Calculated properties

Compound, Symmetry, Case, Theory, Remark, Result
amorphous HfO2 surface bearing 6.7 OH groups per nm², -, "reaction C4H9S* + H2O → BuSH + OH* at a full inhibitor layer of butanethiol (bound by BuSH + OH* → C4H9S* + H2O; 3.3 per nm²), slab cell with a surface area of 1.19 nm²", optB88-vdW//r2SCAN+rVV10, r2SCAN+rVV10 missed its lab check on layers' densities and losses; one patch of a glass that a learned potential made, reaction energy from the separated reactants to the separated products 0.39 eV
breakup of the free negative ion IrOBr⁻ into IrBr and O⁻ fragments, -, -, ωB97M-V//ωB97X-D3(BJ), "not checked against measurements; unsure, as CCSD(T) disagrees; a ground state's spin is unsure", fragmentation energy at 0 K 6.07 eV
a-In–Ga–Zn–O with cation ratio In:Ga:Zn = 5:1:6, -, "Zn atom (neighbours O at 1.95, 2.03, 2.03 and 2.06 Å; nearest metal In at 2.97 Å; 3.75 Å from the defect) at an O vacancy (charge +2; the missing O was bonded to 4 In; nearest metals In at 1.8 Å, In at 2.2 Å, In at 2.2 Å, In at 2.8 Å and In at 3.6 Å)", HSE06 on r2SCAN geometries, such values missed their lab check; a learned potential made the glass; includes a lasting rearrangement of the glass, nuclear quadrupole coupling constant C_Q of ⁶⁷Zn -16.2 MHz; electric field gradient asymmetry parameter 0.79
(111) surface of silicon with one H atop every top-layer Si atom, -, "etch step (*Si)3SiH + HBr(g) → (*Si)3SiBr + H2(g) (HBr replacing H), A = 1.15 nm² per surface cell", HSE06-D3(BJ)//r2SCAN+rVV10, r2SCAN+rVV10 missed its lab check on barriers, "activation barrier relative to the adsorbed state 1.24 eV; energy of the transition state relative to the isolated reactants 1.04 eV; barrier for the reverse step, starting from the adsorbed products 2.08 eV; max_(i<j) (Ej − Ei) along the reaction path, including desorption 1.24 eV"
methyl-functionalized amorphous SiO2 (model of SiOCH) with 2.8 Si-CH3/nm² and 1.4 OH/nm², -, "butylamine adsorbed, slab cell with a surface area of 1.45 nm²", HSE06-D3(BJ)//r2SCAN+rVV10, not checked against measurements; one patch of a glass that a learned potential made; the slab may have a lower form, non-dissociative adsorption energy (negative if bound) -1.12 eV
Si(001)/SiO2 system, -, "Si dangling bond (backed by three Si, a model of the Pb1 centre) near the interface, 0.6 Å into the Si from interface 2, total charge 0, reaction: Si-H + HF → Si-F + H2", r2SCAN+rVV10 + transition-state theory with a kT/h prefactor, one path at one site in one model; the products have a lower arrangement; not checked against measurements, log10 of the ZPE-corrected reverse rate constant in s⁻¹ at 125 °C -11.8; log10 of the ZPE-corrected reverse rate constant in s⁻¹ at 400 °C -1.5
gas-phase reaction Co(MeCp)2 + H2O → Co(MeCp)(OH) + MeCpH, -, -, ωB97M-V//PBE0-D3(BJ), "not checked against measurements; unsure, as CCSD(T) disagrees; a ground state's spin is unsure", "enthalpy of reaction at 298 K 93.6 kJ/mol; reaction Gibbs energy, ΔrG, at T = 298 K and p = 1 bar 73 kJ/mol; reaction Gibbs energy, ΔrG, at T = 500 K and p = 1 bar 59 kJ/mol; reaction Gibbs energy, ΔrG, at T = 700 K and p = 1 bar 46 kJ/mol"
"H-transfer step from adsorbed CH2CHCHCHO to the Rh(111) surface, CH2CHCHCHO* → CH2CHCHCO* + H*", -, -, rev-vdW-DF2, -, "length of the breaking C-H bond in the transition state 1.49 Å; magnitude of the imaginary frequency at the transition state in the rigid-slab approximation 685 1/cm; q_ads(TS), net Bader charge -0.43 e; zero-point vibrational energy correction to the forward reaction barrier -0.13 eV"
pair of neutral Al and Tc atoms in vacuum, -, "lowest electronic state found, relative to the separated-atom limit", scalar-relativistic PBE0, not checked against measurements, two-body interaction energy at 0.5 Å separation 1078.6 eV; two-body interaction energy at 0.6 Å separation 606.5 eV; two-body interaction energy at 0.7 Å separation 370.1 eV; two-body interaction energy at 0.8 Å separation 236.4 eV; two-body interaction energy at 0.9 Å separation 152.5 eV; two-body interaction energy at 1 Å separation 97.60 eV
pair of neutral O and Ag atoms in vacuum, -, "lowest electronic state found, relative to the separated-atom limit", scalar-relativistic PBE0, not checked against measurements, two-body interaction energy at 1.8 Å separation -1.609 eV
4H-SiC, "P63mc, no. 186", "F–As complex (F_C–As_Si), ground-state configuration in each charge state", HSE06, not checked against measurements, "lowest principal value of the force dipole tensor at defect charge q = +2, Fermi level at the top of the valence band (positive when it dilates the crystal) 1.0 eV; intermediate principal value of the force dipole tensor (elastic dipole, positive for dilation of the crystal) in the +2 charge state, EF at the valence band top 8.5 eV; largest principal value of the elastic dipole tensor in charge state +2 with the Fermi level at the VBM (positive for lattice expansion) 22.2 eV"
hexagonal YMgTl, "P-62m, no. 189", crystal structure from r2SCAN, PBEsol, -, mean Fermi velocity vF 4.15 ×10⁵ m/s
"La-for-Zr substitution in a metal-insulator-metal structure (W(001) electrodes, orthorhombic Hf0.5Zr0.5O2)", -, "7-fold O-coordinated site in o-Hf0.5Zr0.5O2, 8.1 Å from the outer electrode plane at interface 2, 7.5×10¹³ cm⁻²", r2SCAN, one site in one model, "charge state adopted at the electrode's Fermi energy -1 e; electrons donated by the defect to the electrode (Bader) -0.25; atoms-in-molecules (AIM) net charge on the lanthanum atom 2.16 e; shortest bond distance from the La atom, to a neighboring O 2.23 Å"
"vacancy-compensated Sc-doped Pca2₁ Hf0.5Zr0.5O2, Sc on 6.25% of cation sites and vacancies on 1.56% of O sites", -, "(111) layer under equibiaxial strain of +2%, one Hf15Zr15Sc2O63 special quasi-random cell, domain-wall-free switching through Pbcm with oxygen displaced across the cation layers", PBEsol, the same calculation in r2SCAN+rVV10 missed its lab check; real films switch at far lower fields, "intrinsic Ec from the steepest slope of the path (forward) 17.4 MV/cm; intrinsic coercive field from max. dE/dP along the path, backward switching 17.6 MV/cm"
AlCl2F adsorbed on Al/Ni-terminated NiAl(110), -, -, rev-vdW-DF2, this method missed its lab check on binding energies, "harmonic-oscillator adsorption free energy at 10 Pa, 200 °C -0.47 eV; harmonic-oscillator adsorption free energy at 10 Pa, 300 °C -0.21 eV; harmonic-oscillator adsorption free energy at 10 Pa, 400 °C 0.04 eV"
amorphous In-Ga-Zn oxide (In:Ga:Zn = 3:2:1), -, "O atom (bonded to 1 In and 2 Ga; 3.06 Å from the defect) at an O vacancy holding two H (charge +2; as one H on metal and a hydroxyl; the missing O was bonded to 2 In, 1 Ga and 1 Zn; nearest metals Ga at 1.9 Å, Zn at 2.4 Å, In at 2.7 Å, In at 3.0 Å and In at 3.7 Å)", r2SCAN, "not checked against measurements; a learned potential made the glass; without the cell's charged background, about 0.2 eV higher per unit of positive charge; with the core hole its sign may differ", initial-state contribution to the O 1s binding energy shift from the average over O atoms in the defect-free film 0.34 eV; initial-state O 1s core-level binding energy shift relative to the same atom in the defect-free structure 0.28 eV
amorphous In-Ga oxide (In:Ga = 1:2), -, "O vacancy (charge +1; the missing O was bonded to 1 In and 2 Ga; nearest metals Ga at 1.8 Å, Ga at 1.9 Å, In at 2.0 Å, Ga at 3.0 Å and Ga at 3.3 Å)", HSE06 on r2SCAN geometries, not checked against measurements; a learned potential made the glass; this form is never the stable one in HSE06, "standard deviation of the complete electron paramagnetic resonance line shape from hyperfine coupling to indium, gallium and hydrogen nuclei 119.7 mT; root-mean-square width of the entire electron spin resonance spectrum arising from indium, gallium and hydrogen hyperfine interactions (neglecting the nucleus that broadens it most) 79.7 mT; participation ratio (PR) of the spin density as a fraction of a roughly 180-atom cell 0.043"
SiF3* → SiF2* + F* on the Si-terminated Mo3Si(110) surface, -, -, harmonic transition-state theory on RPBE//rev-vdW-DF2, -, log10(kf/s⁻¹) at 200 °C 7.5; log10(kf/s⁻¹) at 300 °C 8.4; log10(kf/s⁻¹) at 400 °C 9.0; base-10 logarithm of the per-site reverse rate constant in s⁻¹ at 300 °C and unit coverages 10.9
hydroxylated α-Al2O3(0001) (15.3 bridging OH/nm²), -, "surface Al atom (bonded to 5 O; 1.4 Å below the adsorbate-free surface's top heavy atom) beside intact adsorbed BCl3, coverage 0.73 × 10¹⁴ cm⁻²", r2SCAN on r2SCAN+rVV10 geometries, a bond of the surface opens, ground-state Bader charge of Al 2.50 e; atoms-in-molecules (AIM) charge on Al with the core vacancy present and its charge counted 2.96 e
β-Si3N4 (0001) with surface densities of 6.0 nm⁻² for NH2 and 6.0 nm⁻² for NH, -, "C atom (in C9H24HfN3; bonded to 3 H and C; one of 3 alike) of the adsorbed product of the step N-H* + Hf(NEtMe)4 → N-Hf(NEtMe)3* + HNEtMe, coverage 0.67 × 10¹⁴ cm⁻²", r2SCAN+rVV10, the product may have lower forms, interatomic distance between bonded C and H atoms 1.09 Å; carbon–carbon bond length 1.53 Å; z coordinate relative to the highest non-hydrogen atom of the slab without adsorbate 3.2 Å
decomposition of adsorbed MoO((CH3)3CN) to adsorbed Mo((CH3)3CN) and adsorbed O on Mo(110), -, -, rev-vdW-DF2, "this method missed its lab check; a ligand is bound by another atom than usual; the saddle has no imaginary mode on a rigid slab; the barrier may be too low, as DFT didn't follow the whole path; an earlier saddle may be higher", transition-state energy relative to the adsorbed reactant 0.48 eV
cyclopentadiene/Ir(211) adsorption system, -, -, rev-vdW-DF2, this method missed its lab check on binding energies, "harmonic-oscillator adsorption free energy at 10 Pa, 200 °C -1.91 eV; harmonic-oscillator adsorption free energy at 10 Pa, 300 °C -1.63 eV; harmonic-oscillator adsorption free energy at 10 Pa, 400 °C -1.34 eV"
wz-Al0.83Sc0.17N with a cation-site In concentration of 2.08%, -, "zero pressure, one Al39Sc8InN48 SQS, single-domain state", PBEsol, not checked against measurements, elastic constant C11 325 GPa; elastic constant C12 140 GPa; elastic constant C13 123 GPa; elastic constant C33 265 GPa; elastic constant C44 98 GPa
Al substituting for one Ti atom at a depth of 0.4 Å in Si/Ti-terminated TiSi(210), -, axes b < c < a, r2SCAN+rVV10 on rescaled rev-vdW-DF2 geometries, the same calculation in rev-vdW-DF2 missed its lab check on pure metals, Al_Ti defect formation energy with chemical potentials from solid Al and solid Ti 1.24 eV; segregation energy ΔE_seg referenced to a like site 5.1 Å beneath the surface (negative values favour this site) -1.66 eV